First-principles data

Formula, Space group, Case, Method, Remark, Electronic DOS in a window of about ±0.4 eV centered on the Fermi energy [states/eV per atom]
Ta3NbS8, Pmm2, -, optB88-vdW, doubtful, 0.638
half-Heusler MgCuSn, -, "V_Mg^{0} defect, periodic cell with 24 atoms", revTPSS, -, 0.381
tetragonal PdZnAl4, I422, "Sn_Zn defect, 1/4 substitution", DFT (LDA), -, 0.320
trigonal Sn2Pt2SSe7, P3m1, "Se_i^{0} defect, periodic cell with 36 atoms", vdW-DF-cx, -, 0.283